Computed values

Task: estimate the WC result for the (111) face of Au₃Cu (space group Pm-3m, cubic) (thickness t = 9.2 Å) (remark: doubtful).
Answer: DOS within ~0.2 eV of EF 0.247 states/eV per atom

Task: estimate the PET-OMAD-S (machine-learned potential) result for a neutral In-on-Al antisite defect (InAl) in InAlAsBi (space group Pmm2, orthorhombic) (32 atoms per supercell, pure elements as reference).
Answer: defect formation energy 0.14 eV

Task: estimate the PBE result for K₄Ag₂SbAs (space group Amm2, orthorhombic) (remark: doubtful).
Answer: one-third of the trace of the high-frequency dielectric tensor 7.132 and mean long-wavelength refractive index 2.671

Task: estimate the PBEsol result for the (100) surface of TiAu2 (space group I4/mmm) (6.8 Å film).
Answer: avg. NN distance rNN 2.691 angstrom, slab thickness between the outermost nuclei 5.005 angstrom and separation of the closest pair of atoms 2.682 angstrom

Q: What does HSE06 give for a neutral Ge-on-Si antisite defect (GeSi) (site 1 of 5) in Ge₃Si₅ (space group Cm, monoclinic) (cell size N_atoms = 32)?
A: The theoretical largest energy gap near the Fermi level is 1.130 eV and the theoretical HOMO-LUMO gap is 1.130 eV.

Q: What does SevenNet-0 (machine-learned potential) give for As3PNb4O16 (space group P1)?
A: The formation energy is -2.01 eV/atom.

Q: What does PBEsol+D3(BJ) give for a neutral Sb vacancy (VSb) in Ga₄SbAs₃ (space group P-43m, cubic) (cell size N_atoms = 32) (remark: doubtful)?
A: The cell spin magnetic moment is 0.000 Bohr magnetons and the highest spin magnetic moment among all atomic sites is 0.000 Bohr magnetons.

Q: What does PBE give for C40 NbSi₂ (remark: doubtful: it includes the strain energy of another functional's geometry)?
A: The formation energy is -0.55 eV/atom.
In the lab, it shows a formation enthalpy of -138.1 kJ/mol (hexagonal, 298 K).